{"formula": "a-Sn10Si5S85", "xc": "r2SCAN with HSE06's shift", "remark": "a learned potential made the glass", "index of refraction (n) for 1550 nm light": 2.400}
{"formula": "a-Ge19Sb17Se64", "xc": "DFT-r2SCAN", "remark": "a learned potential made the glass", "static dielectric constant": 11.4}
{"formula": "a-(SiO2)0.76(MgO)0.24", "xc": "r2SCAN with HSE06's shift", "remark": "a learned potential made the glass", "theoretical Tauc band gap [eV]": 6.51, "index of refraction (n) for 633 nm light": 1.508}
{"formula": "a-Al0.8B0.2O0.846N0.436", "xc": "r2SCAN with HSE06's shift", "remark": "a learned potential made the glass", "theoretical Tauc band gap [eV]": 5.04, "index of refraction (n) for 633 nm light": 1.799}
{"formula": "a-Ge33Se67", "xc": "r2SCAN with HSE06's shift", "remark": "a learned potential made the glass; this method failed a lab check: Tauc gap, between like materials", "theoretical Tauc band gap [eV]": 1.39}
{"formula": "a-Si0.57Mg0.43O0.801N0.512", "xc": "DFT-r2SCAN", "remark": "a learned potential made the glass", "static dielectric constant": 8.54}
{"formula": "a-Ge36Si27Se37", "xc": "DFT-r2SCAN", "remark": "a learned potential made the glass", "static dielectric constant": 14.0}
{"formula": "amorphous Si47Hf32Y21 oxide", "xc": "r2SCAN with HSE06's shift", "remark": "a learned potential made the glass", "theoretical Tauc band gap [eV]": 6.02, "index of refraction (n) for 633 nm light": 1.777}
{"formula": "a-Ge35Te40S25", "xc": "r2SCAN with HSE06's shift", "remark": "a learned potential made the glass", "index of refraction (n) for 1550 nm light": 3.577}
{"formula": "a-(ZnO)0.802(Ga2O3)0.198", "xc": "DFT-r2SCAN", "remark": "a learned potential made the glass", "static dielectric constant": 12.3}
{"formula": "a-Si0.87Al0.13O0.888N0.698", "xc": "r2SCAN with HSE06's shift", "remark": "a learned potential made the glass", "theoretical Tauc band gap [eV]": 5.42, "index of refraction (n) for 633 nm light": 1.749}
{"formula": "a-Si0.65Al0.3B0.05O0.838N0.658", "xc": "DFT-r2SCAN", "remark": "a learned potential made the glass", "static dielectric constant": 6.96}
{"formula": "a-(In2O3)0.227(SiO2)0.319(SnO2)0.245(ZnO)0.209", "xc": "r2SCAN+rVV10", "remark": "a learned potential made the glass", "mass per unit volume [g/cc]": 5.483, "tensile modulus [GPa]": 98.4, "average cation coordination": 5.11, "bond length averaged over all bonds [Å]": 2.006, "energy of formation [eV per atom]": -2.09}
{"formula": "a-(Y2O3)0.667(HfO2)0.233(SrO)0.1", "xc": "DFT-r2SCAN", "remark": "a learned potential made the glass", "static dielectric constant": 18.3}
{"formula": "a-Si0.71La0.18B0.11O1.193N0.441", "xc": "DFT-r2SCAN", "remark": "a learned potential made the glass", "static dielectric constant": 8.35}
{"formula": "SiO2/ZnO-doped SnO2 glass (10 mol% SiO2 and 10 mol% ZnO)", "xc": "r2SCAN with HSE06's shift", "remark": "a learned potential made the glass", "index of refraction (n) for 633 nm light": 2.027}